Compound; Case; Method; Remark; Result
Si₂N₂O with an amorphous structure; reaction Si-O + NH3 → Si-NH2 + H-O of one molecule with one Si-O bond, averaged over 3 representative bonds; r2SCAN on r2SCAN+rVV10 geometries; "the same calculation in r2SCAN+rVV10 missed its lab check on reaction energies; a learned potential made the glass; at some sites the attacked bond doesn't fully break"; overall reaction energy from the free gas molecule and guest-free glass to the product (negative if downhill) 1.79 eV
the reaction NH3* → NH2* + H* on Pt(111); -; rev-vdW-DF2; not checked against measurements; ΔE of reaction with adsorbates at infinite separation 0.56 eV
hydroxylated m-ZrO₂(1̄11) slab carrying 4.5 bridging OH per nm²; reaction MoO2Cl2 → MoO2Cl* + Cl*, cell footprint 1.33 nm²; rev-vdW-DF2//r2SCAN+rVV10; "not checked against measurements; other bonds change too"; ΔE, separated reactants → adsorbed products -2.14 eV
the reaction CH3NH2* → CH2NH2* + H* on Si-terminated Mo3Si(110); -; optB88-vdW//rev-vdW-DF2; not checked against measurements; ΔE of reaction with adsorbates at infinite separation 0.49 eV
a-SiO₂ slab with 4.1 surface OH per nm²; "reaction Ru(tmm)(CO)3 → Ru(tmm)(CO)2* + CO (Ru(tmm)(CO)3 = tricarbonyl(trimethylenemethane)ruthenium) at a full inhibitor layer of trimethoxy(propyl)silane (bound by Si(nPr)(OMe)3 + H* → SiC5H13O2* + CH4O; 2.8 per nm²), less one molecule per cell,, cell footprint 1.45 nm²"; optB88-vdW//r2SCAN+rVV10; "not checked against measurements; one patch of a glass that a learned potential made; the slab has a lower form"; ΔE, separated reactants → adsorbed products 0.45 eV
H-covered GaN(0001); "reaction In(CH3)3(g) + H* → In(CH3)2* + CH4(g) (exchange with a surface group; the molecule's C atom bonds to the surface group's H atom, and the rest of the molecule stays on the surface) at a surface Ga atom, H on three top atoms in four, 1.05 nm² cell"; RPBE//r2SCAN+rVV10; "not checked against measurements; other bonds change too; the product isn't quite the equation's"; "E(separated products) − E(separated reactants) 0.54 eV; reaction energy from separated reactants to adsorbed products, before desorption 0.62 eV; E_des of the gaseous product -0.08 eV"
decomposition Al(CH₃)₃Cl* → Al(CH₃)₃* + Cl* over Al-terminated γ-TiAl(110); -; rev-vdW-DF2; this method puts whole depositions too far uphill; ΔE of reaction with adsorbates at infinite separation -0.22 eV
HCOOH* → HCOO* + H* on Mo(110) precovered with 8.9 Cl/nm²; 1.12 nm² of surface per periodic cell; optB88-vdW//rev-vdW-DF2; "not checked against measurements; the layer rearranges into a higher form than its reference, and a lower one may exist"; ΔE of reaction with adsorbates at infinite separation -0.17 eV
W(110) with 3.5 Br per nm² on its terrace; etch step *WBr + *Br → WBr2(g) (the W is an adatom, and takes Br from the terrace), 1.13 nm² cell; r2SCAN+rVV10; not checked against measurements; reaction energy to the adsorbed products, before desorption -0.07 eV
the reaction AlCl3I* → AlCl3* + I* on Al-terminated Al3Ta(110); -; rev-vdW-DF2; this method puts whole depositions too far uphill; ΔE of reaction with adsorbates at infinite separation -0.97 eV
CH₃N(CH₃)CH₂CHN(CH₂)CH₃(a) → CH₃N(CH₃)CH₂CN(CH₂)CH₃(a) + H(a) on CoAl(110)-Al/Co; -; r2SCAN+rVV10//rev-vdW-DF2; "not checked against measurements; the slab's lower magnetic state isn't used"; ΔE of reaction with adsorbates at infinite separation -0.52 eV
bond scission of adsorbed RuO₃ that gives RuO₂* and O* on ruthenium (101̄1); -; r2SCAN+rVV10//rev-vdW-DF2; this method puts whole depositions too far uphill; ΔE of reaction with adsorbates at infinite separation -1.35 eV
amorphous TiO2 with 4.1 OH per nm²; "reaction O-H* + MoO2Cl2 → O-MoO2Cl* + HCl at a full inhibitor layer of acetylacetone (enol) (bound by Hacac + OH* → C5H7O2* + H2O; 2.0 per nm²), less one molecule per cell,, 1.46 nm² cell"; HSE06-D3(BJ)//r2SCAN+rVV10; "not checked against measurements; one patch of a glass that a learned potential made"; E(separated products) − E(separated reactants) -0.66 eV
otherwise clean Si(001)-2×1 with one P atom substituted at the nearest equivalent top-layer site that is not bonded to the site; "reaction SiH2* → SiH* + H* (decomposition of an adsorbed fragment; the group's H moves to a surface Si atom that is bonded to its site) bridging neighbouring atoms of two dimers in one row (Si and Si), cell cross-section 2.36 nm² parallel to the surface"; HSE06-D3(BJ)//r2SCAN+rVV10; "not checked against measurements; a structure isn't fully relaxed"; reaction energy, E(products) − E(reactants) 0.14 eV
bond scission of adsorbed CH₂C(O)CHC(O)CHO that gives CH₂C(O)CHC(O)CO* and H* on copper (111); -; RPBE//rev-vdW-DF2; not checked against measurements; ΔE of reaction with adsorbates at infinite separation 0.27 eV
the reaction Al(CH2CHCH2)Cl2* → AlCl2* + CH2CHCH2* on Al/Ni-terminated NiAl(110); -; rev-vdW-DF2; this method puts whole depositions too far uphill; ΔE of reaction with adsorbates at infinite separation 0.15 eV
clean Si(001)-2×1; "reaction SnCl2(g) → SnCl2* (addition to dangling bonds; the Sn atom bridges the two sites) at the two atoms of one dimer (bare Si and bare Si), 2.36 nm² cell"; r2SCAN+rVV10; "not checked against measurements; other bonds change too"; E_rxn (product vs. separated reactants) -2.34 eV
H atom transfer from adsorbed SiHI₂ to the Si-terminated C54-TiSi₂(111) surface, leaving SiI₂*; -; optB88-vdW//rev-vdW-DF2; not checked against measurements; ΔE of reaction with adsorbates at infinite separation -0.06 eV
SiF(ads) + H(ads) → HF(ads) + Si(ads) on Si-terminated tetragonal MoSi₂(112); -; rev-vdW-DF2; "not checked against measurements; the surface itself rearranges"; ΔE of reaction with adsorbates at infinite separation 1.35 eV
reaction Ti(CH3CH(CH3)O)2N* → Ti(CH3CH(CH3)O)2* + N* on N/Ti-terminated TiN(100); -; optB88-vdW//rev-vdW-DF2; this method puts whole depositions too far uphill; ΔE of reaction with adsorbates at infinite separation 2.61 eV
CH₃NCNCH₂* → CH₃NCN* + CH₂* on Si-terminated CoSi₂(111); -; optB88-vdW//rev-vdW-DF2; not checked against measurements; ΔE of reaction with adsorbates at infinite separation -0.11 eV
bond scission of adsorbed NH₂N that gives NH₂* and N* on rhodium (211); -; r2SCAN+rVV10//rev-vdW-DF2; "not checked against measurements; the slab's lower magnetic state isn't used"; ΔE of reaction with adsorbates at infinite separation -1.87 eV
a-HfO₂ slab with 6.7 surface OH per nm²; "reaction [C6H5N]H* + HfCp(NMe2)3 → [C6H5N]Hf(C5H5)(NMe2)2* + HNMe2 (HfCp(NMe2)3 = (cyclopentadienyl)tris(dimethylamido)hafnium) at a full inhibitor layer of aniline (bound by aniline + OH* → C6H6N* + H2O; 4.2 per nm²), less one molecule per cell,, cell footprint 1.19 nm²"; ωB97M-V//r2SCAN+rVV10; "not checked against measurements; one patch of a glass that a learned potential made"; ΔE, separated reactants → adsorbed products 0.28 eV
a-Si₃N₄ surface bearing 4.3 NH₂ groups and 4.3 NH groups per nm²; "reaction N-H* + MoCp2H2 → N-MoH2(C5H5)* + CpH (MoCp2H2 = bis(cyclopentadienyl)dihydridomolybdenum) at a full inhibitor layer of acetylacetone (enol) (bound by Hacac + NH2* → C5H7O2* + NH3; 3.4 per nm²), less one molecule per cell,, cell footprint 1.16 nm²"; HSE06-D3(BJ)//r2SCAN+rVV10; "not checked against measurements; its edge-sharing tetrahedra may be unusually reactive; one patch of a glass that a learned potential made; the slab has a lower form"; "ΔE, separated reactants → adsorbed products 2.75 eV; E(separated products) − E(separated reactants) 2.03 eV"